When Ta3Co2In3 (P-62m) is calculated with DFT-LDA, the net magnetic moment μ is 0.11 μ_B/atom.

We ran rev-vdW-DF2 on tetragonal CrRh4 (No. 87) (uniaxial strain ε = +0.5% along [100]) and found that its net magnetic moment μ is 0.31 μ_B/atom.

We ran r2SCAN meta-GGA on tetragonal Gd3RhZn2 (No. 123) and found that its net magnetic moment μ is 3.68 μ_B/atom.

When cubic CaMnCr4Se8 (No. 216) is calculated with WC, the net magnetic moment μ is 1.21 μ_B/atom.

We ran DFT-LDA on hexagonal Cd2MnSe3 (No. 186) (remark: not the ground state) and found that its net magnetic moment μ is 0.83 μ_B/atom.

When monoclinic Pt8NiAg (No. 10) is calculated with DFT (PBEsol), the net magnetic moment μ is 0.13 μ_B/atom.

We ran HSE06 hybrid DFT on rhombohedral Co5Al2 (No. 166) and found that its net magnetic moment μ is 1.25 μ_B/atom.

We ran OFR2 on awaruite (Ni3Fe) (uniaxial strain ε = -1% along [110]) and found that its net magnetic moment μ is 1.23 μ_B/atom. Experiment gives unstrained Fe0.25Ni0.75 (Pm-3m) a saturation moment per atom of 1.22 μB (single crystal, 300 K, atomically ordered, volume magnetization).

We ran r²SCAN+SOC on MnAl (Pm-3m) and found that its net magnetic moment μ is 1.66 μ_B/atom.

When tetragonal K2FeGeTe4 (No. 121) (uniaxial strain ε = +0.5% along [001]) is calculated with r²SCAN+rVV10, the net magnetic moment μ is 0.50 μ_B/atom.

When tetragonal CaCrMnP2 (No. 119) is calculated with SCAN+rVV10, the net magnetic moment μ is 0.74 μ_B/atom.

We ran PBEsol+U on cubic EuAg5 (No. 216) and found that its net magnetic moment μ is 1.21 μ_B/atom.

When orthorhombic VPd2Au (No. 69) is calculated with HSE06 hybrid DFT, the net magnetic moment μ is 0.00 μ_B/atom.

We ran HSE06 hybrid DFT on tetragonal Nb5Fe (No. 123) (remark: doubtful) and found that its net magnetic moment μ is 0.04 μ_B/atom.

We ran HISS on cubic MnRu2Sn (No. 225) (remark: not the ground state) and found that its net magnetic moment μ is 0.92 μ_B/atom.

We ran RS-DDH on hexagonal Gd2O2S and found that its net magnetic moment μ is 2.80 μ_B/atom.

We ran BEEF-vdW on Heusler GdPd2In and found that its net magnetic moment μ is 1.79 μ_B/atom.

We ran r2SCAN meta-GGA on DyNi2O6 (P-31m) and found that its net magnetic moment μ is 0.67 μ_B/atom.

When rhombohedral BiFeO3 (No. 161) (biaxial ε_∥ = -2%, (10-10) plane) is calculated with MS-B86bl, the net magnetic moment μ is 0.00 μ_B/atom. In the lab, BiFeO3 (perovskite) shows a saturation moment per atom of 0.01 μB (in a saturating field, 5 K, weak ferromagnetism of canted antiferromagnet, epitaxial film, SQUID magnetometry).

We ran HISS on hexagonal EuZnSi (No. 194) and found that its net magnetic moment μ is 2.34 μ_B/atom.

When CrMn2Ni (Fm-3m) is calculated with r2SCAN meta-GGA, the net magnetic moment μ is 3.00 μ_B/atom.

When cubic V3CrRu4 (No. 229) is calculated with AM05, the net magnetic moment μ is 0.42 μ_B/atom.

We ran DFT-LDA on orthorhombic FeN2 (No. 58) and found that its net magnetic moment μ is 0.02 μ_B/atom.

When orthorhombic Mg4Sc4CoNi (No. 65) is calculated with HSE06 hybrid DFT, the net magnetic moment μ is 0.20 μ_B/atom.

We ran DFT-LDA on tetragonal Co3RuAl2 (No. 99) and found that its net magnetic moment μ is 0.72 μ_B/atom.

We ran DD-RSH-CAM on rhombohedral GdCuO2 (No. 166) and found that its net magnetic moment μ is 1.75 μ_B/atom.

When orthorhombic MnIrPtAu (No. 47) is calculated with LDA (VWN), the net magnetic moment μ is 0.00 μ_B/atom.

We ran r²SCAN+SOC on L12 VPd3 and found that its net magnetic moment μ is 0.33 μ_B/atom.

We ran rVV10 on monoclinic NbMnTe4 (No. 10) (constrained to the IrMnTe4 lattice) and found that its net magnetic moment μ is 0.67 μ_B/atom.

When tetragonal CoPdCu2N (No. 123) (biaxial ε_∥ = -3%, (001) plane) is calculated with r2SCAN meta-GGA, the net magnetic moment μ is 0.37 μ_B/atom.

We ran PBEsol+SOC on tetragonal Fe2RuAl3 (No. 123) and found that its net magnetic moment μ is 0.26 μ_B/atom.

When cubic ErNbAl4 (No. 216) is calculated with DFT (PBEsol), the net magnetic moment μ is 0.46 μ_B/atom.